1. polar Pca2₁ phase of ZrO2 with 3.12 cat.% Sr and compensating vacancies on 1.56% of O sites, biaxially strained (+3%) (001) film, single Zr31SrO63 SQS, coherent polarization reversal, O-crossing path through Pbcm (cation planes traversed): DFT (PBEsol) (remark: not checked against measurements) switching barrier E_b 143.2 meV per formula unit, energy of the polarization-reversed state with respect to the starting state, for a fixed dopant arrangement 0.0 meV per formula unit, ½ΔP on switching, c-axis component 71.1 μC/cm²
2. SiBr2I2 adsorbate on Mo3Si(110), Si-terminated: detailed balance with unit sticking on RPBE//rev-vdW-DF2 (remark: the same calculation in rev-vdW-DF2 missed its lab check on binding energies) log10(k_d/s⁻¹) for desorption at 200 °C 10.3, log10(k_d/s⁻¹) for desorption at 300 °C 11.5, log10(k_d/s⁻¹) for desorption at 400 °C 12.3
3. Σ = 25 [001] symmetrical tilt boundary with a (710) boundary plane in b.c.c. tungsten: DFT (r2SCAN) (remark: this method missed its lab check) specific grain boundary energy 2.242 J/m^2, volume expansion per unit grain boundary area 0.22 Å
4. monoclinic (P21/c) Hf0.5Zr0.5O2 with Yb on 12.5% of the cation sites and compensating vacancies on 3.12% of the O sites, stress-free, one quasi-random Hf14Zr14Yb4O62 cell: hybrid DFT (HSE06) (remark: not checked against measurements) shortest edge length of the pseudo-cubic unit cell 5.189 Å, second-longest pseudocubic lattice parameter 5.196 Å, length of the longest pseudocubic cell edge 5.342 Å
5. wurtzite GaN, (0001) film at +2% biaxial strain: DFT (PBEsol) (remark: not checked against measurements) piezoelectric coupling coefficient k_t^2 2.7 %
6. a-InGaZnO (In:Ga:Zn = 2:3:1), O atom (bonded to 2 In and 1 Ga; 3.20 Å from the defect) at an O vacancy holding one H (charge +1; as H on metal; the missing O was bonded to 1 In and 2 Ga; nearest metals Ga at 2.0 Å, In at 2.0 Å, Ga at 2.4 Å, Ga at 3.5 Å and Zn at 3.5 Å): DFT (r2SCAN) (remark: such values missed their lab check; a learned potential made the glass) ¹⁷O C_Q 5.11 MHz, quadrupolar asymmetry parameter η_Q 0.25
7. Mn-doped m-HfO2 (P21/c), 6.25 cat% Mn, with 3.12% compensating O vacancies, zero stress, one Hf30Mn2O62 special quasirandom structure (SQS): r2SCAN+rVV10 (remark: not checked against measurements) ⟨ε_∞⟩ 4.54
8. amorphous InGaZnO4, Zn atom (bonded to 4 O; 3.28 Å from the defect) at interstitial H (charge +1; as a hydroxyl; nearest metals Ga at 2.4 Å, Ga at 2.5 Å, In at 2.5 Å, In at 2.6 Å and Zn at 3.3 Å): DFT (r2SCAN) (remark: not checked against measurements; a learned potential made the glass; without the cell's charged background, about 0.2 eV higher per unit of positive charge; with the core hole its sign may differ) initial-state ΔBE(Zn 1s) vs. the Zn mean in the defect-free film 0.19 eV, initial-state Zn 1s core-level binding energy shift relative to the same atom in the defect-free structure 0.11 eV
9. wurtzite AlN in P63mc, Mg on Al's site next to a vacancy of N, charge +2, atom: Al with 4 N at 1.83 to 2.20 Å and 1 Al at 2.63 Å, 2.6 Å from the defect: PBEsol ΔSCF on r2SCAN geometries (remark: such values missed their lab check, which had only other elements) binding-energy shift of the Al 2p photoemission peak from its position in the defect-free material 1.35 eV
10. gas-phase reaction PH2(SMe) → PH + MeSH: ωB97M(2)//PBE0-D3(BJ) (remark: not checked against measurements) reaction enthalpy at 298 K 229.8 kJ/mol
11. O vacancy with added Cl near the amorphous SiO2/amorphous InGaZnO4 interface (model 2), at a depth of 1.7 Å in amorphous SiO2 from interface 1: hybrid DFT (HSE06) (remark: one site in one model; not checked against measurements) binding energy E_b referenced to an isolated Cl atom, positive for a bound state, with the defect charge unchanged at 0 2.79 eV
12. rearranged form of amorphous SiO2 with F, after adsorbing 0.7 HF per nm², removal of one surface atom as SiF4(g), 1.45 nm² cell: HSE06//r2SCAN+rVV10 (remark: not checked against measurements; a rebuilt layer, which a real surface needn't reach; an upper bound; one patch of a glass that a learned potential made) energy cost of removal at the easiest site found, with any ligands abstracted from the surface 6.06 eV